{"compound": "vacant N site near the interface of Si3N4 on both polar faces of GaN", "system": "6.0 Å into the GaN from interface 2, the N face, (000-1), of GaN against Si3N4, total charge +2, reaction: H in the N vacancy → the vacancy + H on a nearby anion", "method": "HISS + transition-state theory with a kT/h prefactor", "remark": "one path at one site in one model; not checked against measurements", "base-10 logarithm of the zero-point-corrected forward rate in s⁻¹ at 125 °C": -20.5, "base-10 logarithm of the zero-point-corrected forward rate in s⁻¹ at 400 °C": -6.6}
{"compound": "O vacancy near the interface of the (001) face of monoclinic HfO2 on amorphous SiO2", "system": "2.5 Å into the monoclinic HfO2 from interface 1, total charge +1, reaction: H in the O vacancy → the vacancy + H on a nearby anion", "method": "HSE06 + transition-state theory with a kT/h prefactor", "remark": "one path at one site in one model; not checked against measurements", "base-10 logarithm of the zero-point-corrected forward rate in s⁻¹ at 125 °C": -25.6, "base-10 logarithm of the zero-point-corrected forward rate in s⁻¹ at 400 °C": -9.6, "log10 kr (s⁻¹, ZPE-corrected, T = 125 °C)": 3.4, "log10 kr (s⁻¹, ZPE-corrected, T = 400 °C)": 7.5}
{"compound": "an O vacancy near the interface of amorphous SiO2 on amorphous InGaZnO4 (model 2)", "system": "2.1 Å into the amorphous InGaZnO4 from interface 2, total charge +2, reaction: H in the O vacancy + H on a nearby anion → the vacancy + H2", "method": "HISS + transition-state theory with a kT/h prefactor", "remark": "one path at one site in one model; an end point may not be fully relaxed; not checked against measurements", "base-10 logarithm of the zero-point-corrected forward rate in s⁻¹ at 125 °C": -0.3, "base-10 logarithm of the zero-point-corrected forward rate in s⁻¹ at 400 °C": 5.4}
{"compound": "regular Ga-O bond near the a-HfO2/a-InGa3Zn2O8 interface", "system": "2.2 Å into the amorphous InGa3Zn2O8 from interface 1, total charge 0, reaction: Ga-O + NH3 → Ga-NH2 + H-O", "method": "RPBE + transition-state theory with a kT/h prefactor", "remark": "one path at one site in one model; more than one step, with one saddle converged; no saddle lies above both ends; not checked against measurements", "base-10 logarithm of the zero-point-corrected forward rate in s⁻¹ at 125 °C": 1.7, "base-10 logarithm of the zero-point-corrected forward rate in s⁻¹ at 400 °C": 6.5}
{"compound": "missing O atom near the interface of amorphous La2O3 with amorphous SiO2", "system": "6.1 Å into the amorphous La2O3 from interface 1, total charge +1, reaction: H in the O vacancy → the vacancy + H on a nearby anion", "method": "r2SCAN + transition-state theory with a kT/h prefactor", "remark": "one path at one site in one model; a lower spin state wasn't relaxed; not checked against measurements", "base-10 logarithm of the zero-point-corrected forward rate in s⁻¹ at 125 °C": -16.1, "base-10 logarithm of the zero-point-corrected forward rate in s⁻¹ at 400 °C": -4.0, "log10 kr (s⁻¹, ZPE-corrected, T = 125 °C)": 8.4, "log10 kr (s⁻¹, ZPE-corrected, T = 400 °C)": 10.5}
{"compound": "dangling orbital on nitrogen bridging two Si atoms close to where nitrided SiO2 meets the (110) face of silicon", "system": "0.3 Å into the amorphous SiO2 from interface 2, total charge +1, reaction: N-H → bare N + H in a nearby bond", "method": "HISS + transition-state theory with a kT/h prefactor", "remark": "one path at one site in one model; a carrier stays in the bands, so the reacting atoms have another charge; not checked against measurements", "base-10 logarithm of the zero-point-corrected forward rate in s⁻¹ at 125 °C": -28.9, "base-10 logarithm of the zero-point-corrected forward rate in s⁻¹ at 400 °C": -11.6, "log10 kr (s⁻¹, ZPE-corrected, T = 125 °C)": -1.0, "log10 kr (s⁻¹, ZPE-corrected, T = 400 °C)": 4.9}
{"compound": "threefold-coordinated Si with back bonds to one Ge, one O and one Si near the interface of HfO2/SiO2 on Si-strained Si0.5Ge0.5(001)", "system": "0.7 Å into the Si0.5Ge0.5 from interface 1, the upper (001) face of Si0.5Ge0.5 against SiO2, total charge 0, reaction: Si• + H2O → Si-OH + H", "method": "LC-ωPBE + transition-state theory with a kT/h prefactor", "remark": "one path at one site in one model; the molecule starts bonded to another atom; the released atom ends up bonded, not free; not checked against measurements", "base-10 logarithm of the zero-point-corrected forward rate in s⁻¹ at 125 °C": -16.9, "base-10 logarithm of the zero-point-corrected forward rate in s⁻¹ at 400 °C": -4.5}
{"compound": "threefold-coordinated Si atom bonded to one Ge, one O and one Si near the interface of SiO2 with Si0.5Ge0.5(001) pseudomorphically strained to Si", "system": "0.7 Å into the Si0.5Ge0.5 from interface 2, total charge 0, reaction: Si• + H2 → Si-H + H", "method": "LC-ωPBE + transition-state theory with a kT/h prefactor", "remark": "one path at one site in one model; the released atom ends up bonded, not free; the same calculation in HSE06 missed its lab check", "base-10 logarithm of the zero-point-corrected forward rate in s⁻¹ at 125 °C": 4.9, "base-10 logarithm of the zero-point-corrected forward rate in s⁻¹ at 400 °C": 8.4}
{"compound": "unsaturated bond on a Ge atom bonded to three other Ge atoms, close to the interface of SiO2 on Ge(001)", "system": "1.1 Å into the Ge from interface 2, total charge 0, reaction: Ge• + H2 → Ge-H + H", "method": "HISS + transition-state theory with a kT/h prefactor", "remark": "one path at one site in one model; not checked against measurements", "base-10 logarithm of the zero-point-corrected forward rate in s⁻¹ at 125 °C": -3.6, "base-10 logarithm of the zero-point-corrected forward rate in s⁻¹ at 400 °C": 3.4}
{"compound": "dangling bond on a silicon atom with two nitrogen and one oxygen nearest neighbors, in the vicinity of the Si4O5N2/Si(001) interface", "system": "1.9 Å into the amorphous Si4O5N2 from interface 1, total charge 0, reaction: Si-H + HCl → Si-Cl + H2", "method": "r2SCAN + transition-state theory with a kT/h prefactor", "remark": "one path at one site in one model; not checked against measurements", "base-10 logarithm of the zero-point-corrected forward rate in s⁻¹ at 125 °C": -8.9, "base-10 logarithm of the zero-point-corrected forward rate in s⁻¹ at 400 °C": 0.2, "log10 kr (s⁻¹, ZPE-corrected, T = 125 °C)": -14.3, "log10 kr (s⁻¹, ZPE-corrected, T = 400 °C)": -2.9}
{"compound": "unsaturated bond on a Ge atom bonded to three other Ge atoms, close to the interface of HfO2 on Ge(001)", "system": "0.7 Å into the Ge from interface 2, the lower (001) face of Ge against HfO2, total charge 0, reaction: Ge• + H2 → Ge-H + H", "method": "RPBE + transition-state theory with a kT/h prefactor", "remark": "one path at one site in one model; the released atom ends up bonded, not free; an end point may not be fully relaxed; more than one step, with one saddle converged; not checked against measurements", "base-10 logarithm of the zero-point-corrected forward rate in s⁻¹ at 125 °C": 3.8, "base-10 logarithm of the zero-point-corrected forward rate in s⁻¹ at 400 °C": 7.8}
{"compound": "Si dangling bond with two C back-bonds and one N back-bond near the nitridated SiO2/4H-SiC(11-20) interface", "system": "0.6 Å into the 4H-SiC from interface 2, total charge 0, reaction: Si• + H2O → Si-OH + H", "method": "HSE06 + transition-state theory with a kT/h prefactor", "remark": "one path at one site in one model; the bonds that change differ from those named; an end point may not be fully relaxed; the path dips below its start; the reactants have a lower arrangement; not checked against measurements", "base-10 logarithm of the zero-point-corrected forward rate in s⁻¹ at 125 °C": 3.5, "base-10 logarithm of the zero-point-corrected forward rate in s⁻¹ at 400 °C": 7.6}